First-principles data

Q: What does r2SCAN give for KCO₂(NO₃) [P1, no. 1]?
A: The E_hull (compound itself excluded from the hull) is 28 meV/atom.

Q: What does r2SCAN give for Ni3Be2Si3 [R3m]?
A: The lowest principal value of ρe-ph at room temperature from the r2SCAN functional is 8.43 μΩ-cm, the r2SCAN electrical resistivity anisotropy ratio (max/min) is 1.54, the electrical resistivity due to phonon scattering at 77 K, calculated with Ziman's formula and the r2SCAN functional is 0.80 μΩ-cm, the r2SCAN relative temperature coefficient of the electron-phonon resistivity, d(ln ρ)/dT, at room temperature is 0.424 % per K, the Drude mean free time of electrons at room temperature from the r2SCAN functional is 14.6 fs and the unscreened plasma frequency ωp from the r²SCAN functional is 5.92 eV.

Q: What does r2SCAN+rVV10 give for lithium rhenium oxide (LiReO₄) [P2/c, no. 13]?
A: The enthalpy of formation is -2.0 eV atom⁻¹.
As measured, LiReO4 (phase not stated) has a formation enthalpy of -253.4 kcal/mol (298 K).

Task: estimate the r2SCAN result for LiCuAl [P63/mmc].
Answer: solar-weighted absorptance of a planar surface 25 %, plasmonic quality factor −ε1/ε2 at 250 nm 1.59, power reflection coefficient at 250 nm 68 %, daylight transmittance at a film thickness of 10 nm 34 %, ΔR between polarizations at 250 nm 4 points and intermediate principal plasma energy normalized to the largest 0.92

Task: estimate the r2SCAN+rVV10 result for hafnium ruthenium silicide (HfRuSi) [P6̄2m, no. 189].
Answer: average volume per atom 15 A^3/atom

Task: estimate the r2SCAN result for CaNiCu₄ intermetallic [P6̄m2, no. 187].
Answer: energy width of the hyperbolic regime 0.00 eV, C*ab 1, lightness L* 80, red–green coordinate a* 1, b* value -1 and lowest plasma energy Ep over electric-field directions 4.78 eV

Task: estimate the r2SCAN+rVV10 result for BaYZn₃GaO₇ [P6₃mc, no. 186].
Answer: average volume per atom 14 A^3/atom

Q: What does PBEsol give for magnesium aluminum silicide (MgAl₂Si₂) [P3̄m1, no. 164]?
A: The ρ_max/ρ_min over crystal directions is 1.06, the e-ph-limited resistivity at room temperature, minimised over current direction is 45.22 μΩ-cm, the electrical resistivity of a square nanowire 8 nm wide at room temperature is 82.1 μΩ-cm, the Drude scattering time τ at room temperature is 12.2 fs, the unscreened plasma energy ħω_p calculated with the PBEsol functional is 2.95 eV and the phonon contribution to the electrical resistivity at 77 K (Ziman formula) is 7.26 μΩ-cm.

Task: estimate the r2SCAN+D3 result for CaMg₂TeBr₄ [P3̄m1, no. 164].
Answer: ρ_calc 3.89 g/cm3 and E_hull (compound itself excluded from the hull) 42 meV/atom

Task: estimate the r2SCAN result for Pd2GaSb [Pmn21].
Answer: volume-normalized absorption cross-section of a small spherical particle in water, averaged over λ = 700–1350 nm 3.5 μm² per μm³ and volume-normalized absorption cross-section of a small spherical particle in water, averaged over λ = 400–700 nm 16.4 μm² per μm³

Q: What does PBEsol give for Al₈C₃N₄ [R3̄m, no. 166]?
A: The average linear CTE at room temperature from full quasi-harmonic PBEsol calculations is 4.4 10⁻⁶/K and the proportion of the expansion from γ > 0 modes offset by γ < 0 modes at room temperature in PBEsol is 4 %.

Q: What does r2SCAN give for Re2O5N [P4/mmm]?
A: The ρ_calc is 7.31 g/cm3, the E_hull (compound itself excluded from the hull) is 168 meV/atom, the cohesive energy per atom is 5.59 eV atom⁻¹ and the electronic DOS g(EF) is 0.15 per eV per atom.